Computed values

| compound | symmetry | system | theory | result |
|---|---|---|---|---|
| Ca2AsI | R-3m | - | AMSET without the carriers' screening of phonons (r2SCAN's bands fitted to HSE06's, with spin-orbit coupling) | μn at 600 K from AMSET 13 cm2/V·s; AMSET power factor at 600 K and optimal electron doping 9.1 μW/(cm K²); thermoelectric power from AMSET for 10¹⁹ electrons/cm³ at 600 K -395 μV/K; zT_max (n-type, 600 K, assumed κ_lat) 0.39; electron mobility μe at 600 K along the second-highest-mobility axis (AMSET) 13 cm2/V·s; polar optical phonon scattering rate of electrons in the pure crystal at 600 K 300.2 per ps |
| cubic spinel zinc gallate | - | - | r2SCAN with the gap of HSE06, with independent particles | film extinction coefficient at 248 nm 0.16; n (film, λ = 248 nm) 2.14 |
| Sc5MgGa3 intermetallic | P63/mcm, hexagonal | (11-22) face | DFT (r2SCAN) | γ_surf 1.4 J m⁻² |
| Ga3S | R-3m | - | r2SCAN+rVV10 | K0 66 GPa |